Simulation summary

| Compound | Space group | Case | Functional | Remark | Result | lab value |
|---|---|---|---|---|---|---|
| CoFe | P-6m2 | using the FePd cell parameters | revTPSS | - | mean density of states in a window of roughly ±0.2 eV centred on E_F 1.963 states/eV per atom; average v_F 1.800 10⁵ m/s; spin polarisation in the vicinity of the Fermi level -83.51 %; largest atomic spin magnetic moment 2.886 μ_B | unstrained CoFe (Pm-3m): ordered moment = 2.9 μB (for Fe) |
| half-Heusler CoNbSb | - | +2.4% isotropic strain within the (001) plane | r2SCAN meta-GGA | doubtful: the average over energy may be far from the value at the Fermi level itself, and can even change the other way | mean density of states in a window of roughly ±0.2 eV centred on E_F 1.461 states/eV per atom | - |
| MoTaS2Se2 | P-6m2 | - | rev-vdW-DF2 | - | mean density of states in a window of roughly ±0.2 eV centred on E_F 0.495 states/eV per atom | - |
| CoFeB2 | P21/m | +3% uniaxial deformation along [100] | DFT-LDA | - | mean density of states in a window of roughly ±0.2 eV centred on E_F 0.626 states/eV per atom; spin polarisation in the vicinity of the Fermi level -68.24 %; largest atomic spin magnetic moment 1.222 μ_B | - |
| TiCrPSb | P3m1 | under 2 GPa | rSCAN | - | mean density of states in a window of roughly ±0.2 eV centred on E_F 0.700 states/eV per atom; average v_F 3.161 10⁵ m/s; spin polarisation in the vicinity of the Fermi level 18.23 %; largest atomic spin magnetic moment 2.847 μ_B | - |
| Sn2Au2Ag3Pd | Pm | - | vdW-DF-cx | - | mean density of states in a window of roughly ±0.2 eV centred on E_F 0.298 states/eV per atom | - |
| Al2Li3 | R-3m | +1% isotropic strain within the (0001) plane | DFT (PBEsol) | - | mean density of states in a window of roughly ±0.2 eV centred on E_F 0.199 states/eV per atom; ΔE vs. the undeformed cell 1.297 meV/atom; average in-plane stress (σ_xx + σ_yy)/2 (tensile > 0) 1.249 GPa | - |
| NbMoN2 | P-3m1 | - | r2SCAN meta-GGA | - | mean density of states in a window of roughly ±0.2 eV centred on E_F 0.390 states/eV per atom; average v_F 6.044 10⁵ m/s | - |
| RuWO5 | Amm2 | - | r2SCAN meta-GGA | - | mean density of states in a window of roughly ±0.2 eV centred on E_F 0.238 states/eV per atom | - |
| GaInSb2 | R-3m | - | LAK | - | mean density of states in a window of roughly ±0.2 eV centred on E_F 0.559 states/eV per atom; average v_F 8.960 10⁵ m/s | - |
| dhcp Co | P63/mmc | - | DFT (PBEsol) | - | mean density of states in a window of roughly ±0.2 eV centred on E_F 0.866 states/eV per atom; average v_F 3.354 10⁵ m/s; spin polarisation in the vicinity of the Fermi level -64.91 %; largest atomic spin magnetic moment 1.694 μ_B; ΔE (vs. I4/mmm phase) -104.0 meV/atom | Co (phase not stated): ordered moment = 1.71 μB (for Co, net of 3d and 4s parts, neutron diffraction) |
| BaSrHgP2 | P3m1 | on the lattice of BaSrHgAs2 | DFT-LDA | doubtful | mean density of states in a window of roughly ±0.2 eV centred on E_F 0.149 states/eV per atom | - |
| SiGe | P63/mmc | - | r2SCAN meta-GGA | - | mean density of states in a window of roughly ±0.2 eV centred on E_F 0.347 states/eV per atom | - |
| RhMo | P4/mmm | - | DFT (PBEsol) | - | mean density of states in a window of roughly ±0.2 eV centred on E_F 0.512 states/eV per atom; average v_F 7.319 10⁵ m/s; G_VRH 160.4 GPa; VRH Young's modulus 408.0 GPa; ν (Hill average) 0.272; v_L (polycrystal) 6.648 km s⁻¹ | - |
| CoRh | R-3m | -1% uniaxial deformation along [11-20] | DFT (PBE) | - | mean density of states in a window of roughly ±0.2 eV centred on E_F 1.474 states/eV per atom; average v_F 3.475 10⁵ m/s; spin polarisation in the vicinity of the Fermi level -31.13 %; largest atomic spin magnetic moment 1.897 μ_B; ΔE vs. the undeformed cell 1.234 meV/atom; σ_uniaxial (tensile > 0) -3.209 GPa | - |
| Al3AuHf2 | R-3m | +1.2% isotropic strain within the (11-20) plane | DFT (PBEsol) | - | mean density of states in a window of roughly ±0.2 eV centred on E_F 0.682 states/eV per atom | - |
| La2TiVS6 | Fm-3m | - | DFT (PBEsol) | - | mean density of states in a window of roughly ±0.2 eV centred on E_F 0.456 states/eV per atom; spin polarisation in the vicinity of the Fermi level 22.20 %; largest atomic spin magnetic moment 1.201 μ_B | - |
| iron monosulfide | - | free-standing 2D crystal, uniaxially strained in-plane by -1.5%, normal to a shortest lattice vector | DFT-LDA | - | mean density of states in a window of roughly ±0.2 eV centred on E_F 0.487 states/eV per atom; ΔE vs. the undeformed cell 0.793 meV/atom; in-plane uniaxial stress (+ tensile, − compressive) -0.602 N/m | - |
| Bi2TaScCl2 | P2/m | under 4 GPa | DFT-LDA | - | mean density of states in a window of roughly ±0.2 eV centred on E_F 0.520 states/eV per atom | - |
| NiCo2Si6 | I4/mmm | - | vdW-DF2 | - | mean density of states in a window of roughly ±0.2 eV centred on E_F 0.311 states/eV per atom | - |
| CdMg | Pm-3m | - | DFT (PBE) | - | mean density of states in a window of roughly ±0.2 eV centred on E_F 0.350 states/eV per atom; average v_F 13.05 10⁵ m/s | - |
| NiCoFe2 | P4/mmm | +0.5% isotropic strain within the (001) plane | DFT (PBEsol) | - | mean density of states in a window of roughly ±0.2 eV centred on E_F 1.158 states/eV per atom; average v_F 2.822 10⁵ m/s; spin polarisation in the vicinity of the Fermi level 4.20 %; largest atomic spin magnetic moment 2.287 μ_B | - |
| CoTi3Si4 | Pmmm | under 16 GPa | DFT (PBE) | - | mean density of states in a window of roughly ±0.2 eV centred on E_F 0.773 states/eV per atom; spin polarisation in the vicinity of the Fermi level -18.86 %; largest atomic spin magnetic moment 0.615 μ_B | - |
| Hg3Cu | I4/mmm | - | DFT (PBEsol) | - | mean density of states in a window of roughly ±0.2 eV centred on E_F 0.320 states/eV per atom; average v_F 10.24 10⁵ m/s; ΔE (vs. Pm-3m phase) -2.06 meV/atom | - |